Computed values

Cu2YMg (P6_3/mmc, hexagonal) by HSE06 (remark: doubtful: it includes the strain energy of another functional's geometry) -> formation energy -0.22 eV atom⁻¹
Zn4MgSTe4 (I-4m2, tetragonal) by SevenNet-l3i5 (machine-learned potential) -> formation energy -0.59 eV atom⁻¹
Fe2NbTi3 (P4/mmm, tetragonal) by r2SCAN -> formation energy -0.12 eV atom⁻¹
Ni2PdPt3Fe6 (P4/mmm, tetragonal) by PBEsol -> formation energy -0.09 eV atom⁻¹
TiSnBa2O6 (Fm-3m, cubic) by LDA -> formation energy -3.12 eV atom⁻¹
In2SbAsS6Se2 (P1) by PET-MAD-S 1.6 (machine-learned potential) -> formation energy -0.34 eV atom⁻¹
ZnCd4Se5 (I-4, tetragonal) by PBEsol -> formation energy -0.58 eV atom⁻¹
TlNa2PO4 (I-42m, tetragonal) by SevenNet-l3i5 (machine-learned potential) -> formation energy -1.96 eV atom⁻¹
BiSc2SbO6 (R3, rhombohedral) by SevenNet-0 (machine-learned potential) -> formation energy -2.42 eV atom⁻¹
Ba5As2OSe (P4/mmm, tetragonal) by revTPSS (remark: doubtful: it includes the strain energy of another functional's geometry) -> formation energy -1.68 eV atom⁻¹
Co6ZrGe6 (P6/mmm, hexagonal) by r2SCAN+rVV10 (remark: doubtful: it includes the strain energy of another functional's geometry) -> formation energy -0.23 eV atom⁻¹
GaRu2W (P4/mmm, tetragonal) by r2SCAN-L -> formation energy -0.18 eV atom⁻¹
ZrSiC2 (P-4m2, tetragonal) by PET-MAD-S 1.6 (machine-learned potential) -> formation energy -0.05 eV atom⁻¹
Hg3MgS2Se2 (R3m, rhombohedral) by PBEsol -> formation energy -0.45 eV atom⁻¹
InIrPdCa2 (Pmmn, orthorhombic), Pmmn order with 0% unlike pairs by PBEsol -> formation energy -0.56 eV atom⁻¹
W3Ta2 (I4/mmm, tetragonal) by PBEsol -> formation energy -0.11 eV atom⁻¹
GaAl3Ca2Te8 (C2, monoclinic) by PET-OMAD-S (machine-learned potential) (remark: doubtful: it relaxed to a cell whose proportions differ from the given one's by over 8%) -> formation energy -0.67 eV atom⁻¹
In2Ga2N3As (Pm) by PBEsol -> formation energy 0.03 eV atom⁻¹
Ni7Al2 (P-3m1) by PET-OMat-S (machine-learned potential) -> formation energy -0.32 eV atom⁻¹
LaAgSe (P4/nmm) by MS0 (remark: doubtful: it includes the strain energy of another functional's geometry) -> formation energy -0.94 eV atom⁻¹
AuTaF6 (R-3) by PBEsol (remark: doubtful: it relaxed to a cell whose proportions differ from the given one's by over 8%) -> formation energy -2.43 eV atom⁻¹
Al3In4P4Sb3 (R3m, rhombohedral) by PET-OMAD-S (machine-learned potential) -> formation energy -0.18 eV atom⁻¹
InKCs2F4 (Cm, monoclinic) by SCAN (remark: doubtful: it includes the strain energy of another functional's geometry) -> formation energy -2.61 eV atom⁻¹
WSbBi (I4/mmm, tetragonal) by LDA (remark: doubtful: it includes the strain energy of another functional's geometry) -> formation energy 0.24 eV atom⁻¹